r2SCAN predicts that YScPdAu [Amm2] has a calculated band-gap energy of 0.00 eV.
r2SCAN+U predicts that Li2MnRuO6 [C2] has a Mn 3d orbital occupancy per atom of 4.8, a VBM-referenced center of mass of the occupied Mn 3d partial DOS of -4.20 eV, a Ru 4d orbital occupancy per atom of 5.4, a VBM-referenced center of mass of the occupied Ru 4d partial DOS of -4.82 eV, an O 2p orbital occupancy per atom of 4.9 and a VBM-referenced center of mass of the occupied O 2p partial DOS of -3.20 eV.
r2SCAN predicts that InGa [Pmmn] has a formation energy per atom of 0.09 eV/atom.
r2SCAN predicts that Mg3TaRh4 [R-3m] (remark: metallic, and in good metals electrons carry most of the heat) has an electron thermal conductivity k_e at 300 K (WF law) of 75 W m⁻¹ K⁻¹, a ratio of bulk modulus to shear modulus of 1.97, a P-wave velocity V_P of 5.37 km s⁻¹, a shear-wave speed c_s of 2.95 km s⁻¹, a mean sound velocity v_m of 3.29 km s⁻¹, a Debye temperature T_D of 398 K and a minimum lattice contribution to the thermal conductivity of 1.0 W m⁻¹ K⁻¹.